At the r2SCAN on HSE06 geometries level, a defect pair of a Be atom occupying a Si lattice site and a Be atom occupying a Si lattice site in 4H-SiC (4H, charge state -1, S = 1/2, hh configuration on the Si sublattice, approx. C1 symmetry) shows a summed spin population Σρ(Be) of 0.06 electrons, a summed spin population Σρ(C) of 0.91 electrons and a summed spin population Σρ(Si) of 0.03 electrons.